Computed values

the reaction HCOOH* → COOH* + H* on Mo(110) precovered with 2.9 (CH3)3CN per nm², 1.75 nm² cell by optB88-vdW//rev-vdW-DF2 (remark: not checked against measurements) -> reaction energy with each species adsorbed separately -0.68 eV
the reaction Al(C2H5)F* → AlF* + C2H5* on Al-terminated NiAl(100) by rev-vdW-DF2 (remark: this method puts whole depositions too far uphill) -> reaction energy with each species adsorbed separately -0.39 eV
Si0.5Ge0.5(100)-(2×1), with one Cl on each dimer atom, etch step Cl(g) → Cl (on its neighbour Si), with none of the surface's bonds parted (the first reaction of Cl• near the Ge-Si back bond of (*Si)2(*SiCl)GeCl), near the site: one Si atom starts bonded to Si at 2.35, Ge at 2.38, Ge at 2.40, Ge at 2.40 Å, 1.22 nm² cell by HSE06-D3(BJ)//r2SCAN+rVV10 (remark: not checked against measurements; its electronic state is in doubt; one random arrangement of the alloy; without the halogen atom's spin-orbit coupling) -> reaction energy ΔE_r from the isolated reactants to the product -1.59 eV
the reaction HCOOH* → HCO* + OH* on Rh(111) precovered with 9.9 F per nm², 1.01 nm² cell by optB88-vdW//rev-vdW-DF2 (remark: not checked against measurements) -> reaction energy with each species adsorbed separately 1.13 eV
the reaction Me-amd* + HCOOH* → HMe-amd* + HCOO* on Co(0001), HMe-amd: N,N'-dimethylacetamidine, Me-amd: N,N'-dimethylacetamidinate by RPBE//rev-vdW-DF2 (remark: not checked against measurements) -> reaction energy with each species adsorbed separately -0.06 eV
the reaction SiICH3* → CH3* + SiI* on Mo/Si-terminated tetragonal MoSi2(110) by rev-vdW-DF2 (remark: not checked against measurements) -> reaction energy with each species adsorbed separately 0.33 eV
CCHCHCHCCHCHC* dissociation into CHCHCCHCHCHC* and C* on Pt(111) by RPBE//rev-vdW-DF2 (remark: not checked against measurements) -> reaction energy with each species adsorbed separately 0.12 eV
bare amorphous HfO2, etch step Br2(g) → Br (on 1 Hf and 1 O) + Br (on 1 Hf) (Br2 breaking its Br-Br bond), 1.19 nm² cell by r2SCAN+rVV10 (remark: not checked against measurements; one patch of a glass that a learned potential made) -> reaction energy ΔE_r from the isolated reactants to the product -1.20 eV, reaction energy of the same dissociation from separated reactants to the lowest-energy product found (bonding may differ from the equation) -1.63 eV
Ge(111), with one H on each top Ge atom, etch step (*Ge)SiBr3 → *GeBr + SiBr2(g) (SiBr2 leaving), 1.25 nm² cell by HSE06-D3(BJ)//r2SCAN+rVV10 with a ωB97M-V cluster correction (remark: not checked against measurements) -> ΔE_r with products still adsorbed 1.49 eV
reaction Hf(CH3O)(MeCp)2(CH3)* + H* → Hf(CH3O)(MeCp)(CH3)* + MeCpH* on Hf/N-terminated HfN(100), MeCpH: 1-methylcyclopentadiene by rev-vdW-DF2 (remark: this method puts whole depositions too far uphill) -> reaction energy with each species adsorbed separately -0.26 eV
reaction Cu(hfac)(cod)* → Cu(CF3C(O)CC(CF3)O)(cod)* + H* on Al/Cu-terminated θ-CuAl2(101), cod: 1,5-cyclooctadiene, hfac: hexafluoroacetylacetonate by optB88-vdW//rev-vdW-DF2 (remark: this method puts whole depositions too far uphill) -> reaction energy with each species adsorbed separately 0.77 eV
Ni(PF3)3(a) → Ni(PF3)2(a) + PF3(a) at the Al-terminated Ni2Al3(10-11) surface by optB88-vdW//rev-vdW-DF2 (remark: this method puts whole depositions too far uphill; an adsorbate has partly split) -> reaction energy with each species adsorbed separately -2.03 eV
reaction Ir(cod)(Cp)* + O* → Ir(cyclo[CCHCHCHCH])(cod)* + OH* on Ir(211), cod: 1,5-cyclooctadiene by r2SCAN+rVV10//rev-vdW-DF2 (remark: this method puts whole depositions too far uphill; an adsorbate's ring lies on the surface, and has nearly left its metal) -> reaction energy with each species adsorbed separately -1.35 eV
reaction Sc(Me-amd)Cp2* → Sc(Me-amd)(Cp)* + (Cp)* on Al/Sc-terminated Al3Sc(111), Me-amd: N,N'-dimethylacetamidinate by r2SCAN+rVV10//rev-vdW-DF2 (remark: this method puts whole depositions too far uphill) -> reaction energy with each species adsorbed separately -1.12 eV
otherwise clean InAs(110), reaction SH* → S* + H* (decomposition of an adsorbed fragment; the group's H moves to a surface As atom that is three or more bonds from its site, and its S atom bonds to a surface In atom that is two bonds from its site) at two bonded surface atoms (In-SH and As-H), 1.57 nm² cell by HSE06-D3(BJ)//r2SCAN+rVV10 (remark: not checked against measurements) -> reaction energy (ΔE_rxn) 0.97 eV, reaction energy to the product at the most stable site found 0.79 eV
H/Si(110) at a coverage of one H on every top-layer Si atom, etch step (*Si)(*SiH)2Si• + SF4(g) → (*Si)(*SiH)2SiF + SF3(g) (the dangling bond taking F from SF4), 1.25 nm² supercell by HSE06-D3(BJ)//r2SCAN+rVV10 with a CCSD(T) cluster correction (remark: not checked against measurements; a structure isn't fully relaxed) -> reaction energy from separated reactants to separated products -1.69 eV
CH3N(C)CH2C(CH3)O(a) → CH3N(C)CH2C(CH2)O(a) + H(a) on the Ni(111) facet by r2SCAN+rVV10//rev-vdW-DF2 (remark: not checked against measurements) -> reaction energy with each species adsorbed separately -0.47 eV
reaction Al(iPr-amd)Cl* → AlCl* + iPr-amd* on Al/Cu-terminated η2-CuAl(001) (axes b < c < a), iPr-amd: N,N'-diisopropylacetamidinate by optB88-vdW//rev-vdW-DF2 (remark: this method puts whole depositions too far uphill) -> reaction energy with each species adsorbed separately 0.42 eV
reaction Al(CH3)3Cl* + ZrCpCl2* → Zr(CH3)CpCl2* + Al(CH3)2Cl* on Al-terminated D023-ZrAl3(110) by RPBE//rev-vdW-DF2 (remark: this method puts whole depositions too far uphill) -> reaction energy with each species adsorbed separately 0.27 eV
the reaction cyclo[CH(CH3)CH2CH2CH2CH2]* → cyclo[C(CH3)CH2CH2CH2CH2]* + H* on Si-terminated HfSi(210) (axes b < c < a) by r2SCAN+rVV10//rev-vdW-DF2 (remark: not checked against measurements) -> reaction energy with each species adsorbed separately 0.53 eV
amorphous Si3N4 functionalized with NH2 (4.3/nm²) and NH (4.3/nm²), etch step (*N)2SiF2 + HF(g) + H2O(g) → (*N)SiF3 + *NH + H2O(g) (HF breaking the Si-N back bond, with H2O as the proton's relay; once the site has reacted with 1 HF), site: Si, initial bonds: F 1.59 Å, F 1.60 Å, N 1.71 Å, N 1.73 Å, bond broken: 1.71 Å, cell area: 1.16 nm² by HSE06-D3(BJ)//r2SCAN+rVV10 (remark: not checked against measurements; its edge-sharing tetrahedra may be unusually reactive; one patch of a glass that a learned potential made; one site of one small amorphous model; the surface is metastable, as it has a lower form) -> reaction energy from separated reactants to separated products -0.82 eV, reaction energy ΔE_r (free reactants to adsorbed products, desorption excluded) -1.23 eV
surface reaction Si2H6* → SiH3SiH2* + H* on the (110) face of CsCl-type RuSi with mixed Ru–Si termination and 6.2 preadsorbed CO per nm², 0.97 nm² surface supercell by RPBE//rev-vdW-DF2 (remark: not checked against measurements; an adsorbate has partly split; an adsorbed state may be short-lived; it may split as it lands) -> reaction energy with each species adsorbed separately -1.02 eV
AlN(0001), with three F for every four top Al atoms, ligand transfer F* + Hacac → acac* + HF, which hands acac to a top Al atom (originally bonded to 3 N and 3 F), 1.33 nm² cell by HSE06-D3(BJ)//r2SCAN+rVV10 (remark: not checked against measurements; other bonds change too; the polar slab has an unscreened field; the product has a lower form) -> reaction energy from the separated reactants to the separated products -2.06 eV, E_des of the gaseous product 1.68 eV
the reaction Ti(CH3)Cl3* → Ti(CH3)Cl2* + Cl* on N/Ti-terminated TiN(100) by optB88-vdW//rev-vdW-DF2 (remark: this method puts whole depositions too far uphill) -> reaction energy with each species adsorbed separately 0.86 eV
N2H4* → 2 NH2* on F-precovered Ru(0001) (11.8 F/nm²), 1.02 nm² surface supercell by optB88-vdW//rev-vdW-DF2 (remark: not checked against measurements) -> reaction energy with each species adsorbed separately 0.39 eV
reaction Si2H6* → 2 SiH3* on Si-terminated CoSi2(111) precovered with 2.7 (Cp) per nm², 1.49 nm² surface supercell by r2SCAN+rVV10//rev-vdW-DF2 (remark: not checked against measurements; the search may have missed a lower arrangement of the layer) -> reaction energy with each species adsorbed separately -0.78 eV
bare ZrN(100) surface, etch step *Zr + *NH2 + HBr(g) → *Zr-Br + NH3(g) (HBr turning NH2 into NH3; once the site has reacted with 2 HBr), surface unit cell of 1.36 nm² by RPBE//r2SCAN+rVV10 (remark: not checked against measurements; other bonds change too) -> reaction energy from the separated reactants to the separated products -1.34 eV
reaction Cu(P(CH3)3)(Cp)* → Cu(cyclo[CCHCHCHCH])(P(CH3)3)* + H* on Cu(111) by rev-vdW-DF2 (remark: this method puts whole depositions too far uphill; an adsorbate's ring lies on the surface, and has nearly left its metal) -> reaction energy with each species adsorbed separately 0.07 eV
TaN(10-11) surface reaction Ta(CH3)(NH3)Cl2* → Ta(CH3)(NH2)Cl2* + H* (ε phase, N-terminated slab) by rev-vdW-DF2 (remark: this method puts whole depositions too far uphill) -> reaction energy with each species adsorbed separately -1.26 eV
silicon-rich amorphous SiN:H network in which H makes up 13% of the atoms (Si52N56H16 cell), reaction Si-Si + HCl → Si-Cl + H-Si of one molecule with one Si-Si bond, 3-bond average, typical sites by PBE0-D3(BJ) on r2SCAN+rVV10 geometries (remark: the same calculation in r2SCAN+rVV10 missed its lab check on reaction energies; the glass is a bond-switching model; many such bonds gave no path; at some sites the attacked bond doesn't fully break) -> reaction energy ΔE referenced to the isolated molecule and the bare glass, negative if favorable 0.65 eV
surface reaction CH2C(CH2)NH2_ads → CH2C(CH2)NH_ads + H_ads on NiSi(010) terminated by both Ni and Si atoms (axis convention b < a < c) by rev-vdW-DF2 (remark: not checked against measurements) -> reaction energy with each species adsorbed separately -0.31 eV
hydroxylated α-Al2O3(0001), with 15.3 bridging OH per nm², reaction O-SiMe3* + WF6 → O-WF5* + SiMe3F (inhibitor's displacement; following O-H* + SiMe3(NMe2) → O-SiMe3* + HNMe2; the grafted Si is bonded to one O of the surface), 1.37 nm² cell by ωB97M-V//r2SCAN+rVV10 (remark: not checked against measurements) -> energy change from the separated reactants to the separated products, at the energetically preferred site found -0.99 eV